First-principles data

- pristine tantalum (110) substrate, Cl atom (in Cl2Ti; bonded to Ti, and to 2 Ta of the surface; one of 2 alike) of the adsorbed product of the step TiCl3* → TiCl2* + Cl* (earlier: TiCl4 dissociates at its bond to Cl), coverage 0.81 per nm²: RPBE ΔSCF on r2SCAN+rVV10 geometries (remark: not checked against measurements; may be in another magnetic state; the product may have lower forms) BE(Cl 2p3/2) + Φ(adsorbate-free surface) − BE(Cl 2p3/2, Cl bonded to Ti in TiCl₄ gas) -1.57 eV
- Ni at the coincidence interface of Rh(111) with N-terminated TiN(111), one solute atom per 1.00 nm², matched at 16:13 surface cells, rotated by 13.9°, TiN strained by -0.4% and -0.4%: r²SCAN (remark: this method missed its lab check; an idealized interface, with no sites tried inside the TiN; the host has moments that may be an artifact) solute-induced change in the work of separation per solute atom in the Rice-Wang model, solute on the TiN side after fracture (negative = embrittling) 0.13 eV, areal change in work of separation caused by the solute (negative if embrittling), solute on the TiN fracture surface 0.02 J/m^2
- α-Al₂O₃(0001) hydroxylated to 15.3 bridging OH/nm², reaction OH* + N2H4 → NHNH2* + H2O (surface group's replacement), 1.37 nm² cell: rev-vdW-DF2//r2SCAN+rVV10 (remark: not checked against measurements) E(pre-reaction complex) − E(surface) − E(gas-phase reactant) -0.67 eV, energy of the separated products relative to the separated reactants for the best site identified 0.65 eV
- Zn at the Mo(110)/α-quartz SiO₂(0001) coincidence interface with O-terminated SiO₂, one solute atom per 1.19 nm², matched at 17:6 surface cells, rotated by 4.7°, SiO2 strained by -0.9% and -4.3%: r²SCAN (remark: not checked against measurements; an idealized interface, with no sites tried inside the SiO2; the partner has distorted) ΔE_seg for the most stable segregation site, bulk Mo substitutional reference (negative = attractive) -1.02 eV
- initially bare Al(100), then modified (added F: 12.6 per nm²), recoil ejection of AlF from the surface, kick along the outward normal to the group AlF as a whole with ligands that it shared with its neighbours, which has 5 Al-F, 2 Al-Al and 1 F-Al bonds to the surface and whose Al lies 1.16 Å below the highest atom, 1.27 nm² cell at 0 K: r²SCAN (remark: this method missed its lab check on differences between elements' cohesive energies) frozen-fragment dissociation energy for loss of neutral AlF 9.70 eV
- amorphous indium gallium zinc oxide with an atomic ratio of In:Ga:Zn = 5:1:3, In atom (bonded to 5 O; 2.57 Å from the defect) at interstitial H (charge -1; as a hydroxyl; nearest metals Zn at 2.6 Å, Zn at 2.6 Å, In at 2.6 Å, In at 2.6 Å and Ga at 2.7 Å): r²SCAN (remark: such values missed their lab check, which had only other elements; a learned potential made the glass; metals trap two of the electrons, and in HSE06 such forms are almost never as stable as charge +1; includes a lasting rearrangement of the glass; the sign means little, as η is near 1) ¹¹⁵In quadrupolar coupling constant C_Q 169 MHz, electric field gradient asymmetry parameter 0.93
- interstitial H near the interface of non-crystalline SiO₂ on β-Ga₂O₃(010), 2.1 Å into the β-Ga2O3 from interface 2, bonded to 1 O at charge +1, bonded to 1 O at charge -1: r²SCAN (remark: one site in one model; shallow levels aren't counted) stable charge across the gap of β-Ga2O3 1 e
- N2H4 adsorbed on Ru(0001) precovered with 1.3 dmbd per nm², 1.59 nm² cell, dmbd: 2,3-dimethylbutadiene: RPBE//rev-vdW-DF2 (remark: the same calculation in rev-vdW-DF2 missed its lab check on clean surfaces) adsorbate binding energy (negative = attractive) -0.51 eV
- 4H-SiC(0001) slab whose top-layer Si atoms are each capped with a single H, etch step (*C)3Si• + HF(g) → (*C)3SiF + H(g) (the dangling bond taking F from HF), 0.98 nm² cell: HSE06-D3(BJ)//r2SCAN+rVV10 (remark: not checked against measurements; includes a rearrangement after desorption; on the hexagonally stacked one of this polytype's two terraces) desorption energy of the gas-phase product -0.19 eV
- (0001)-oriented hexagonal La₂O₃ with a hydroxylated surface carrying 10.0 OH sites per nm², C atom (in CH3Al; bonded to 3 H and Al) of the adsorbed product of the step O-H* + O-AlMe2* → (O)2AlMe* + CH4 (earlier: AlMe3 monomer binds at O-H and loses Me as CH4), coverage 0.83 per nm²: PBEsol ΔSCF on r2SCAN+rVV10 geometries (remark: not checked against measurements; one of several forms of this termination; the surface is metastable, as it has a lower form; the product may have lower forms; a little less sure, as it converged slowly) C 1s CLS (reference: C bonded to 3 H and Al in TMAl gas) -2.20 eV
- reaction Ir(C2H4)2(acac)* → Ir(C2H4)(acac)* + C2H4* on Ir(111) precovered with 23.0 B per nm², 1.61 nm² cell, acac: acetylacetonate: optB88-vdW//rev-vdW-DF2 (remark: the same calculation in rev-vdW-DF2 missed its lab check on clean surfaces' barriers; the layer has a lower arrangement that the search missed; the search may have missed a lower arrangement of the layer; DFT didn't follow the whole path) energy barrier for the surface reaction from the adsorbed initial state 0.89 eV, energy of the activated complex relative to the reactant in the gas phase -1.85 eV
- (2×1)-reconstructed Si(100) surface with one Si–NH₂ and one Si–H per dimer, all Si–NH₂ on the same side of the row, Si atom (in H2ISi; bonded to 2 H and I, and to N of the surface) of reacted SiH2I2 (split into H2ISi (on N) and I (with no bond to the surface)), coverage 0.85 per nm²: r2SCAN ΔSCF on r2SCAN+rVV10 geometries (remark: not checked against measurements; other products may be lower) Si 2p3/2 XPS chemical shift vs. Si bonded to 2 H and 2 I in SiH₂I₂ vapor -1.68 eV, ΔEB(Si 2p3/2), initial-state part (vs. Si bound to 2 H and 2 I in gas-phase SiH₂I₂) -0.37 eV, Si 2p3/2 binding energy shift due to final-state effects (reference: Si attached to 2 H and 2 I in an isolated SiH₂I₂ molecule) -1.31 eV
- 5.6 HCl/nm² adsorbed on hydroxylated monoclinic ZrO₂(001) with an initial bridging-OH coverage of 7.5 nm⁻², 1.07 nm² cell: r2SCAN+rVV10 (remark: a rebuilt layer, which a real surface needn't reach) change in the vacuum level from the unmodified surface, with potentials aligned deep in the slab 1.70 eV
- O substituting for N at the Σ5 (210)[001] symmetric tilt grain boundary in rock-salt TiN, most stable site, one solute atom per 0.80 nm²: r²SCAN shortest O-Ti distance from the solute 2.04 Å, O solute charge from Bader analysis -1.43 e, O solute Voronoi volume 12.6 Å^3
- amorphous indium zinc oxide with an atomic In:Zn ratio of 5:1, O atom (bonded to 3 In and 1 Zn; 3.28 Å from the defect) at interstitial H (charge -1; as a hydroxyl; nearest metals Zn at 2.3 Å, Zn at 2.6 Å, In at 2.7 Å, In at 2.7 Å and In at 3.0 Å): LAK on r2SCAN geometries (remark: such values missed their lab check; a learned potential made the glass; it may ionize in a larger cell; metals trap two of the electrons, and in HSE06 such forms are almost never as stable as charge +1; includes a lasting rearrangement of the glass; the sign means little, as η is near 1) C_Q (e²qQ/h) of ¹⁷O -1.12 MHz
- wurtzite GaN (P63mc), interstitial Ru, charge +1, spin 1/2, about Cs symmetry, nucleus: N with 4 Ga at 1.90 to 2.07 Å and 1 Ru at 2.33 Å, 2.33 Å from the atom with the most spin: r2SCAN on HSE06 geometries (remark: this charge is never the stable one) e²Qq/h (¹⁴N) 0.67 MHz, atomic spin population (Voronoi partitioning) 0.085 electrons
- α-cristobalite SiO₂(101) slab bearing 4.9 fluorine atoms per square nanometer, one impact of a neutral 25 eV Ar atom, incident along the normal, on a line that passes 0.67 Å from F 0.9 Å above the top and 1.21 Å from Si 0.6 Å below the top, slab at 0 K: r2SCAN molecular dynamics (remark: not checked against measurements; one trajectory, not a mean) number of the slab's bonds left broken between the atoms that remain, after relaxing 1, number of new bonds in the slab between the atoms that remain, after relaxing 1
- purple plague (Fm3̄m, cubic), freestanding 0.35 nm (111) film, 3 atomic layers, both faces Al-terminated and cut 0.87 Å above the next Au layer: PBEsol on rescaled r2SCAN geometries density of states at the Fermi level 0.405 states/(eV atom)
- pristine tetragonal W₂N (001), isostructural with β-Mo₂N, ordered monolayer of the carboxylic acid C7H6O2 (R-COOH → RCOO* + ½ H2, R = phenyl), 3.64 molecules per nm², 2 per cell: rev-vdW-DF2 (remark: not checked against measurements; the uncoated surface has a lower, rebuilt form; a carboxylate has bent over, and binds through its carbon too; a ring has leant over, and binds through its carbons) energy change per molecule on reaction of the gas with the uncoated surface (negative if energy is released) -3.28 eV, monolayer formation energy per unit area from the uncoated surface and the gas (negative if favourable) -12.0 eV/nm²
- bare amorphous HfO2, Br atom (bonded to Hf of the surface) of reacted HBr (split into Br (on Hf) and H (on O)), coverage 0.84 per nm²: PBEsol ΔSCF on r2SCAN+rVV10 geometries (remark: its lab check passed, but had no case like this; one small patch, and a learned potential made the glass; other products may be lower) Br 3d5/2 BE (vs. E_vac of the adsorbate-free surface, one-point calibration to experiment) 73.93 eV
- the aqueous cleavage of the Ge-O bond of Ge(OH)F2-OSiH3 (a cluster model of SiGe's oxide) by HCl, 3 further explicit waters, etchant at 1 mol/L, its parts already together, associative path: ωB97M-V/C-PCM//B3LYP-D4 (remark: this method missed its lab check; another path, with a much lower barrier, may be taken instead) overall free-energy barrier ΔG‡ (25 °C, largest climb from the reactants or any earlier minimum) 33.5 kJ/mol, log10 of the reaction rate per bond in 1/s from the Eyring equation at 25 °C with the preassociated etchant complex at 1 M 6.9
- amorphous gallium zinc oxide with an atomic Ga:Zn ratio of 1:1, O atom (bonded to 2 Ga and 2 Zn; 3.92 Å from the defect) at interstitial H (charge -1; as a hydroxyl; nearest metals Zn at 2.4 Å, Zn at 2.4 Å, Zn at 2.6 Å, Zn at 2.7 Å and Zn at 3.2 Å): r²SCAN (remark: such values missed their lab check; a learned potential made the glass; metals trap two of the electrons; includes a lasting rearrangement of the glass) C_Q (e²qQ/h) of ¹⁷O -2.49 MHz, electric field gradient asymmetry parameter 0.73
- orthorhombic antimony triselenide, substitutional Cd impurity at the Sb site, on the 4c site with 6 Se neighbours at a mean 2.95 Å: r2SCAN+rVV10 with HSE06 band edges (remark: this method missed its lab check) highest stable charge state 1 e, minimum stable charge q_min -1 e
- Re cluster of 4 atoms on β-Si₃N₄(101̄0) carrying 4.5 NH₂/nm² and 4.5 NH/nm², lowest form found, unreacted with the surface: rev-vdW-DF2 (remark: the same calculation in r2SCAN+rVV10 missed its lab check; may include a change of the surface itself; rests on an intact structure that is metastable against reacting with the surface) island binding energy per atom with respect to well-separated adatoms (> 0 if bound) 3.90 eV, energy per atom relative to the bulk metal 3.60 eV, average energy per atom needed to remove all atoms of the cluster from the surface to vacuum as free atoms 4.49 eV, binding energy relative to separate adsorbed clusters of 2 and 2 atoms (positive if bound) 5.65 eV
- rutile tin dioxide (P4₂/mnm, tetragonal), vanadium interstitial, in the lowest form on its migration path: r²SCAN (remark: the supercell may bias an open shell's anisotropy; not checked against measurements) lowest principal value of the defect elastic dipole, q = +4, Fermi energy at the valence-band maximum (expansion positive) 10.3 eV, elastic dipole P_mid (intermediate eigenvalue, positive for outward expansion of the crystal), charge +4, EF = VBM 11.7 eV, maximum principal elastic dipole, charge +4, EF − E_VBM = 0 (positive for expansion) 20.5 eV
- amorphous indium gallium zinc oxide with an atomic ratio of In:Ga:Zn = 1:3:2, O atom (bonded to 1 In, 1 Ga and 1 Zn; 3.42 Å from the defect) at an O vacancy with one H 3.8 Å away (charge -1; as H on metal; the missing O was bonded to 3 Ga; the metals nearest to the vacant site are Ga at 1.4 Å, In at 2.1 Å, Zn at 2.4 Å, Ga at 3.3 Å and Ga at 3.4 Å): LAK on r2SCAN geometries (remark: such values missed their lab check; a learned potential made the glass; metals trap two of the electrons, and in HSE06 such forms are almost never as stable as charge +1) C_Q (e²qQ/h) of ¹⁷O 3.94 MHz
- IGZO (P2/m, monoclinic), Zn–Sn defect pair (Zn_{Ga}–Sn_{Ga}), Ga and Zn ordered in rows, charge +1, spin 1/2, about C1 symmetry, nucleus: Zn with 4 O at 1.93 to 1.97 Å, 2.54 Å from the atom with the most spin: r2SCAN on HSE06 geometries (remark: the isotropic part lacks core polarization) ⁶⁷Zn Fermi contact parameter a -18.2 MHz, axial component (A∥ − A_iso)/2 of the ⁶⁷Zn hyperfine tensor 3.82 MHz
- bulk InP (F-43m) in which Sc substitutes for 6.25% of the In (N_Sc = 1.2×10²¹ cm⁻³), periodic array of neutral dopants, at the undoped r2SCAN+rVV10 lattice, no spin-orbit coupling: LAK on r2SCAN geometries (remark: not checked against measurements) energy shift of the top of the valence band on doping, with the cores of the host atoms lined up -0.131 eV, spectral weight PKm(k) of the valence band edge state 91 %, percentage contribution of scandium to the valence band maximum (VBM) 4.7 %, ΔE_CBM (doped minus undoped, host cores aligned) 0.136 eV, band-unfolding weight of the CBM state 94 %, percentage contribution of scandium to the conduction band minimum (CBM) 0.6 %
- single Ti atom adsorbed on free-standing monolayer 2H-WSe₂ under −2% biaxial strain: r2SCAN+rVV10 + spin-orbit coupling (remark: such values missed their lab check) double donor level (2+/1+) above Ev -0.51 eV, double donor level (2+/1+) below Ec 1.93 eV, (+2/+1) transition level referenced to vacuum -5.54 eV
- monoclinic (P21/c) HfO2 with Mg on 6.25% of the cation sites and Nb on 12.5% of the cation sites, stress-free, one quasi-random Hf26Nb4Mg2O64 cell: GGA-PBEsol (remark: not checked against measurements) shortest pseudocubic lattice parameter 5.071 Å, median of the three pseudocubic lattice parameters 5.154 Å, longest pseudocubic axis 5.251 Å
- strontium-doped HfO₂ in the polar Pca2_1 phase, Sr on 6.25% of cation sites with compensating V_O on 3.12% of O sites, (001) film at -2% biaxial strain, one quasi-random Hf30Sr2O62 cell, uniform polarization reversal with the polar and spacer layers swapping roles: HSE06 on r2SCAN+rVV10 geometries (remark: not checked against measurements) transition-state energy for polarization switching, relative to the initial polar state 77.2 meV per formula unit
- a free-standing (-111) film of 6 cation layers cut from monoclinic (P21/c) HfO2, bare, doped with 2 Dy for Hf and 1 O vacancy per 44 Å² cell, dopants in the second cation layer: LDA on r2SCAN+rVV10 geometries (remark: the same calculation in r2SCAN+rVV10 missed its lab check; includes a move of the O vacancy to the surface) segregation energy of dysprosium relative to the middle of the film, negative if favourable -0.584 eV per Dy